{"formula": "MgZnHgTe3", "sg": "Imm2", "xc": "SCAN", "hole effective mass (harmonic mean over directions) [m0]": 0.198}
{"formula": "NiSrSi2O6", "sg": "C2/c", "xc": "r2SCAN", "maximum atom-resolved spin moment [μB]": 1.720}
{"formula": "wurtzite-derived MgGeN2", "case": "-3% biaxial strain in the (001) plane, other dimensions held", "xc": "PET-OMat-S+D3(BJ) (machine-learned potential)", "ΔE vs. the undeformed cell [meV per atom]": 27.29, "direction-averaged in-plane stress σip (positive for tension) [GPa]": -13.28}
{"formula": "niobium oxide (Nb2O5)", "sg": "Pmm2", "case": "-0.5% biaxial strain in the (010) plane", "xc": "PBEsol", "effective mass of electrons [m0]": 0.55, "observed": "unstrained Nb2O5 (phase not stated): electron mass = 3 m_e (density-of-states)"}